Simulation summary

LDA run on RhNiMnTa in I-4m2, on the lattice of TaMnIrRh finished: net magnetization = 0.00 μB per atom
PBEsol0 run on ordered Ga0.5Al0.5Te0.375Se0.125S0.5 in P3m1, -4.5% uniaxial strain along [11-20] finished: calculated lowest direct bandgap = 1.717 eV
SevenNet-l3i5 (machine-learned potential) run on AgCo4Pd in F-43m finished: mean atomic volume = 13.3 Å³ per atom
HSE06+D3 run on CaSe in R-3m finished: calculated VBM–CBM gap = 3.40 eV [measured: CaSe (phase not stated): band gap = 3.85 eV (2 K, indirect, X-Γ)]